Simulation summary

According to DFT (r2SCAN), sigma-Ta2Al (space group P42/mnm) has an rms displacement of Ta along c at 298 K of 0.058 Å, a root-mean-square displacement of tantalum perpendicular to the c axis at 298 K of 0.059 Å, an rms displacement of Al along c at 298 K of 0.072 Å and a root-mean-square displacement of aluminum perpendicular to the c axis at 298 K of 0.064 Å.
According to DFT (r2SCAN), AlF$_{6}$Rh (space group R-3) has an rms displacement of Al along c at 298 K of 0.067 Å, a root-mean-square displacement of aluminum perpendicular to the c axis at 298 K of 0.070 Å, an rms displacement of Rh along c at 298 K of 0.061 Å, a root-mean-square displacement of rhodium perpendicular to the c axis at 298 K of 0.063 Å, an rms displacement of F along c at 298 K of 0.093 Å and a root-mean-square displacement of fluorine perpendicular to the c axis at 298 K of 0.088 Å.
According to r2SCAN+rVV10, Sr4PbI4 (space group C2/m) has an rms displacement u$_{rms}$ of I along [100] at T = 298 K of 0.157 Å, a root-mean-square displacement of iodine atoms along b at 298 K of 0.155 Å and an rms displacement of I along c at 298 K of 0.155 Å.
At the DFT (r2SCAN) level, BaBr$_{2}$·2H$_{2}$O (space group C2/c) shows an rms displacement u$_{rms}$ of Ba along [100] at T = 298 K of 0.140 Å, a root-mean-square displacement of barium atoms along b at 298 K of 0.126 Å, an rms displacement of Ba along c at 298 K of 0.116 Å, an rms displacement u$_{rms}$ of O along [100] at T = 298 K of 0.143 Å, a root-mean-square displacement of oxygen atoms along b at 298 K of 0.145 Å and an rms displacement of O along c at 298 K of 0.143 Å.
According to DFT (r2SCAN), EuK$_{3}$O$_{8}$P$_{2}$ (space group P2$_{1}$/m) has an rms displacement u$_{rms}$ of K along [100] at T = 298 K of 0.111 Å, a root-mean-square displacement of potassium atoms along b at 298 K of 0.129 Å, an rms displacement of K along c at 298 K of 0.112 Å, an rms displacement u$_{rms}$ of Eu along [100] at T = 298 K of 0.081 Å, a root-mean-square displacement of europium atoms along b at 298 K of 0.085 Å and an rms displacement of Eu along c at 298 K of 0.076 Å.
According to DFT (r2SCAN), C$_{3}$Ta$_{2}$V$_{2}$ (space group C2/m) has an rms displacement u$_{rms}$ of Ta along [100] at T = 298 K of 0.049 Å, a root-mean-square displacement of tantalum atoms along b at 298 K of 0.046 Å, an rms displacement of Ta along c at 298 K of 0.053 Å, an rms displacement u$_{rms}$ of V along [100] at T = 298 K of 0.056 Å, a root-mean-square displacement of vanadium atoms along b at 298 K of 0.053 Å and an rms displacement of V along c at 298 K of 0.052 Å.
According to r2SCAN+rVV10, I-Cu2WS4 (space group I-42m) has an rms displacement of Cu along c at 298 K of 0.153 Å, a root-mean-square displacement of copper perpendicular to the c axis at 298 K of 0.108 Å, an rms displacement of W along c at 298 K of 0.110 Å, a root-mean-square displacement of tungsten perpendicular to the c axis at 298 K of 0.077 Å, an rms displacement of S along c at 298 K of 0.129 Å and a root-mean-square displacement of sulfur perpendicular to the c axis at 298 K of 0.107 Å.
According to DFT (r2SCAN), CdMgS$_{4}$Zn$_{2}$ (space group I-42m) has an rms displacement of S along c at 298 K of 0.097 Å and a root-mean-square displacement of sulfur perpendicular to the c axis at 298 K of 0.099 Å.
At the r2SCAN+rVV10 level, As$_{4}$BeCdSn$_{2}$ (space group I-4) shows an rms displacement of As along c at 298 K of 0.096 Å and a root-mean-square displacement of arsenic perpendicular to the c axis at 298 K of 0.098 Å.
According to DFT (r2SCAN), AlInO$_{6}$Ru (space group P-31c) has an rms displacement of In along c at 298 K of 0.063 Å, a root-mean-square displacement of indium perpendicular to the c axis at 298 K of 0.066 Å, an rms displacement of Al along c at 298 K of 0.074 Å, a root-mean-square displacement of aluminum perpendicular to the c axis at 298 K of 0.062 Å, an rms displacement of Ru along c at 298 K of 0.062 Å and a root-mean-square displacement of ruthenium perpendicular to the c axis at 298 K of 0.052 Å.
According to r2SCAN+rVV10, F$_{2}$HNO$_{3}$Xe (space group Pnma) has an rms displacement u$_{rms}$ of Xe along [100] at T = 298 K of 0.143 Å, a root-mean-square displacement of xenon atoms along b at 298 K of 0.167 Å, an rms displacement of Xe along c at 298 K of 0.170 Å, an rms displacement u$_{rms}$ of N along [100] at T = 298 K of 0.147 Å, a root-mean-square displacement of nitrogen atoms along b at 298 K of 0.174 Å and an rms displacement of N along c at 298 K of 0.173 Å.
At the DFT (r2SCAN) level, alpha-Mg$_{2}$O$_{7}$V$_{2}$ shows an rms displacement u$_{rms}$ of O along [100] at T = 298 K of 0.089 Å, a root-mean-square displacement of oxygen atoms along b at 298 K of 0.084 Å and an rms displacement of O along c at 298 K of 0.086 Å.
At the r2SCAN+rVV10 level, AsMnRb (space group P4/nmm) shows an rms displacement of Rb along c at 298 K of 0.126 Å, a root-mean-square displacement of rubidium perpendicular to the c axis at 298 K of 0.127 Å, an rms displacement of Mn along c at 298 K of 0.108 Å, a root-mean-square displacement of manganese perpendicular to the c axis at 298 K of 0.099 Å, an rms displacement of As along c at 298 K of 0.108 Å and a root-mean-square displacement of arsenic perpendicular to the c axis at 298 K of 0.095 Å.
At the DFT (r2SCAN) level, NaBa3IrO6 (space group R-3c) shows an rms displacement of O along c at 298 K of 0.087 Å and a root-mean-square displacement of oxygen perpendicular to the c axis at 298 K of 0.091 Å.
At the r2SCAN+rVV10 level, AsKMn (space group P4/nmm) shows an rms displacement of K along c at 298 K of 0.124 Å, a root-mean-square displacement of potassium perpendicular to the c axis at 298 K of 0.126 Å, an rms displacement of Mn along c at 298 K of 0.104 Å, a root-mean-square displacement of manganese perpendicular to the c axis at 298 K of 0.096 Å, an rms displacement of As along c at 298 K of 0.102 Å and a root-mean-square displacement of arsenic perpendicular to the c axis at 298 K of 0.093 Å.
According to DFT (r2SCAN), Cu$_{6}$S$_{8}$TaV (space group P-4m2) has an rms displacement of Cu along c at 298 K of 0.117 Å, a root-mean-square displacement of copper perpendicular to the c axis at 298 K of 0.117 Å, an rms displacement of Ta along c at 298 K of 0.076 Å, a root-mean-square displacement of tantalum perpendicular to the c axis at 298 K of 0.077 Å, an rms displacement of V along c at 298 K of 0.078 Å and a root-mean-square displacement of vanadium perpendicular to the c axis at 298 K of 0.077 Å.
According to r2SCAN+rVV10, C12H12Ag2CoN8 (space group P-421c) has an rms displacement of N along c at 298 K of 0.145 Å, a root-mean-square displacement of nitrogen perpendicular to the c axis at 298 K of 0.138 Å, an rms displacement of H along c at 298 K of 0.223 Å and a root-mean-square displacement of hydrogen perpendicular to the c axis at 298 K of 0.211 Å.
At the r2SCAN+rVV10 level, CsSmTe$_{3}$Zn (space group Cmcm) shows an rms displacement u$_{rms}$ of Zn along [100] at T = 298 K of 0.134 Å, a root-mean-square displacement of zinc atoms along b at 298 K of 0.150 Å, an rms displacement of Zn along c at 298 K of 0.121 Å, an rms displacement u$_{rms}$ of Te along [100] at T = 298 K of 0.112 Å, a root-mean-square displacement of tellurium atoms along b at 298 K of 0.125 Å and an rms displacement of Te along c at 298 K of 0.117 Å.
According to r2SCAN+U, F$_{2}$MnNiO$_{2}$ (space group P2/c) has an rms displacement u$_{rms}$ of Ni along [100] at T = 298 K of 0.066 Å, a root-mean-square displacement of nickel atoms along b at 298 K of 0.065 Å, an rms displacement of Ni along c at 298 K of 0.064 Å, an rms displacement u$_{rms}$ of Mn along [100] at T = 298 K of 0.060 Å, a root-mean-square displacement of manganese atoms along b at 298 K of 0.058 Å and an rms displacement of Mn along c at 298 K of 0.053 Å.
At the r2SCAN+rVV10 level, GeSb2Se4 (space group R3m) shows an rms displacement of Ge along c at 298 K of 0.122 Å, a root-mean-square displacement of germanium perpendicular to the c axis at 298 K of 0.118 Å, an rms displacement of Sb along c at 298 K of 0.151 Å, a root-mean-square displacement of antimony perpendicular to the c axis at 298 K of 0.107 Å, an rms displacement of Se along c at 298 K of 0.118 Å and a root-mean-square displacement of selenium perpendicular to the c axis at 298 K of 0.107 Å.
At the r2SCAN+rVV10 level, Cs$_{2}$NaSb$_{2}$Y (space group Ibam) shows an rms displacement u$_{rms}$ of Y along [100] at T = 298 K of 0.117 Å, a root-mean-square displacement of yttrium atoms along b at 298 K of 0.133 Å, an rms displacement of Y along c at 298 K of 0.108 Å, an rms displacement u$_{rms}$ of Sb along [100] at T = 298 K of 0.130 Å, a root-mean-square displacement of antimony atoms along b at 298 K of 0.141 Å and an rms displacement of Sb along c at 298 K of 0.125 Å.
According to r2SCAN+U, NiO$_{6}$RhTa (space group P4$_{2}$nm) has an rms displacement of Ni along c at 298 K of 0.058 Å, a root-mean-square displacement of nickel perpendicular to the c axis at 298 K of 0.065 Å, an rms displacement of Rh along c at 298 K of 0.053 Å, a root-mean-square displacement of rhodium perpendicular to the c axis at 298 K of 0.059 Å, an rms displacement of Ta along c at 298 K of 0.077 Å and a root-mean-square displacement of tantalum perpendicular to the c axis at 298 K of 0.067 Å.
At the DFT (r2SCAN) level, GeHfSe (space group P4/nmm) shows an rms displacement of Hf along c at 298 K of 0.062 Å, a root-mean-square displacement of hafnium perpendicular to the c axis at 298 K of 0.063 Å, an rms displacement of Ge along c at 298 K of 0.068 Å, a root-mean-square displacement of germanium perpendicular to the c axis at 298 K of 0.067 Å, an rms displacement of Se along c at 298 K of 0.068 Å and a root-mean-square displacement of selenium perpendicular to the c axis at 298 K of 0.067 Å.
According to r2SCAN+U, F$_{5}$NaORb$_{2}$V (space group I4mm) has an rms displacement of O along c at 298 K of 0.087 Å, a root-mean-square displacement of oxygen perpendicular to the c axis at 298 K of 0.123 Å, an rms displacement of F along c at 298 K of 0.125 Å and a root-mean-square displacement of fluorine perpendicular to the c axis at 298 K of 0.119 Å.